Simulation summary

Crystal & Case & Theory & Remark & Mean on-site electrostatic potential of the top layer with respect to that of the bottom layer [mV] \\
\hline
R-type BN homobilayer with Ab Bc stacking & under a vertical pressure of 2 GPa, sites lettered from the bottom, anions in capitals & HSE06 on r²SCAN+rVV10 geometries & not checked against measurements & 156.6 \\
bilayer α-In₂Se₃ with AbBcA BaCcB stacking (tetrahedral sides facing away from each other) & under a vertical pressure of 8 GPa, sites lettered from the bottom, anions in capitals & rev-vdW-DF2 with spin-orbit coupling & not checked against measurements; rough, as the gap is nearly or fully closed; a layer's own planes slip at some shifts, so it may keep its form only by symmetry; the stacking is a saddle in r2SCAN+rVV10 once the layers' own planes may shear & 78.4 \\